## gaseous CH3CCl3, name: 1,1,1-trichloroethane
ωB97M-V//ωB97X-D3(BJ) results
Cl 3p share of the extra electron's orbital in the fragmented anion: 93 %
C 2p share of the extra electron's orbital in the fragmented anion: 4 %
root-mean-square radius of the extra electron's orbital in the fragmented anion: 1.6 Å

## gaseous SeCl(NH2), name: amidochloroselenium
ωB97M-V//ωB97X-D3(BJ) results
Cl 3p share of the extra electron's orbital in the fragmented anion: 67 %
Se 4p share of the extra electron's orbital in the fragmented anion: 16 %
N 2p share of the extra electron's orbital in the fragmented anion: 16 %
root-mean-square radius of the extra electron's orbital in the fragmented anion: 2.3 Å

## gaseous CH2ClCH2Cl, name: 1,2-dichloroethane
ωB97M-V//ωB97X-D3(BJ) results
Cl 3p share of the extra electron's orbital in the fragmented anion: 68 %
C 2p share of the extra electron's orbital in the fragmented anion: 29 %
root-mean-square radius of the extra electron's orbital in the fragmented anion: 2.1 Å